According to r²SCAN+rVV10, TaW2MoS8 (Pmm2, orthorhombic) (in the unit cell of TaW2MoSe8) has a mean distance to the nearest neighbour of 2.451 Å and a mean distance from the S site to its 3 nearest neighbours of 2.456 Å.
At the DFT-PBE level, AgSn3 (Pm-3m, cubic) (shear strain of +4.5% between the [001] and [110] directions) shows a mean distance to the nearest neighbour of 3.250 Å, a shortest distance from Sn to its first shell of neighbours of 3.250 Å and a longest distance from Sn to its first shell of neighbours of 3.355 Å.
At the DFT-PBE level, CoFe (P-6m2, hexagonal) (ε = +2% along [0001], all other strain components zero) (remark: doubtful) shows a mean distance to the nearest neighbour of 2.458 Å, a shortest distance from Fe to its first shell of neighbours of 2.458 Å and a longest distance from Fe to its first shell of neighbours of 2.464 Å.
At the DFT-PBE level, NiBi2 (C2/m) (-2.4% biaxial strain in the (001) plane, other dimensions held) shows a mean distance to the nearest neighbour of 2.683 Å, a shortest distance from Ni to its first shell of neighbours of 2.597 Å and a longest distance from Ni to its first shell of neighbours of 2.929 Å.
At the DFT-PBEsol level, TiCo2Ga (P4/mmm, tetragonal) (in the unit cell of TiCo2Al) shows a mean distance to the nearest neighbour of 2.493 Å and a mean distance from the Ga site to its 8 nearest neighbours of 2.493 Å.
At the DFT-PBE level, In2NAs (R3m, rhombohedral) (+1% biaxial strain in (11-20), no Poisson relaxation) shows a mean distance to the nearest neighbour of 2.334 Å, a shortest distance from In to its first shell of neighbours of 2.196 Å and a longest distance from In to its first shell of neighbours of 2.365 Å.
According to DFT-PBEsol, Sn2HfZrO6 (P4/mmm, tetragonal) (in the unit cell of Sn2HfTiO6) has a mean distance to the nearest neighbour of 2.160 Å and a mean distance from the Zr site to its 6 nearest neighbours of 2.004 Å.
According to DFT-PBE, AuGaSe2 (C2/m, monoclinic) (in the unit cell of AuGaS2) has a mean distance to the nearest neighbour of 2.553 Å and a mean distance from the Se site to its 5 nearest neighbours of 2.567 Å.
According to PBE+D3(BJ), SbTaS2Se2 (P-6m2) (+1% uniaxial strain along [11-20], other dimensions held) has a mean distance to the nearest neighbour of 2.631 Å, a shortest distance from S to its first shell of neighbours of 2.650 Å and a longest distance from S to its first shell of neighbours of 2.659 Å.
At the DFT-PBEsol level, SrFBr (P4/nmm) (on the lattice of SrFCl) shows a mean distance to the nearest neighbour of 2.664 Å and a mean distance from the Br site to its 13 nearest neighbours of 3.261 Å.
According to DFT-PBEsol, a free-standing 2D crystal of In2GaTe3 has a mean distance to the nearest neighbour of 2.691 Å, a height between the outermost atoms of 5.754 Å, a lattice constant a of 4.201 Å, a lattice constant b of 21.83 Å and a mean distance from the Te site to its 3 nearest neighbours of 2.781 Å.
At the DFT-PBEsol level, ordered Hf0.5Ti0.5Si (P21/m, monoclinic) (ε = -2.4% along [001], all other strain components zero) shows a mean distance to the nearest neighbour of 2.505 Å, a shortest distance from Ti to its first shell of neighbours of 2.556 Å and a longest distance from Ti to its first shell of neighbours of 2.800 Å.
At the DFT-PBE level, Hf3Nb3CN5 (P3m1, trigonal) (in the unit cell of Hf3Mo3CN5) shows a mean distance to the nearest neighbour of 2.212 Å and a mean distance from the Nb site to its 6 nearest neighbours of 2.222 Å.
At the DFT-PBEsol level, Sr2NBr (R-3m) (on the lattice of Ba2NBr) shows a mean distance to the nearest neighbour of 2.926 Å and a mean distance from the Sr site to its 3 nearest neighbours of 2.736 Å.
At the DFT-PBEsol level, a free-standing 2D crystal of ZnWO4 (zinc tungsten oxide) (+1% in-plane biaxial strain) shows a mean distance to the nearest neighbour of 1.858 Å, a height between the outermost atoms of 4.376 Å, a shortest distance from Zn to its first shell of neighbours of 1.962 Å and a longest distance from Zn to its first shell of neighbours of 1.992 Å.
At the DFT-PBEsol level, ZnGeN2 (zinc germanium dinitride) (P3m1, trigonal) (in the unit cell of ZnSiN2) shows a mean distance to the nearest neighbour of 1.833 Å.